AlSi3C3N in #6 | GGA-PBEsol | computed band gap: 2.47 eV
RbInO2 in #166 | PBEsol+D3 | lowest optical phonon at the zone centre (negative if imaginary): 84.23 cm⁻¹
ordered Mg2In0.5Ga0.5SbN4 in #6 | r²SCAN | mean distance from In to its 4 nearest neighbours: 2.149 Å | mean distance from Ga to its 4 nearest neighbours: 1.984 Å
ScMn2Si2 in #139 | TM | volume: 14.2 Å³/atom
Cs2PbCl2At2 in #139, at p = 1.5 GPa | DFT-LDA | lowest optical phonon at the zone centre (negative if imaginary): 21.82 cm⁻¹
Hf3NbGa2N2 in #156 | r²SCAN (remark: without LO-TO splitting) | top optical phonon: 541 cm-1
Cs2Au2HfSe3S in #1 | GGA-PBEsol | lowest optical phonon at the zone centre (negative if imaginary): 26.89 cm⁻¹
Zr2MgIn in #139 | GGA-PBEsol | elastic Debye temperature: 293.2 K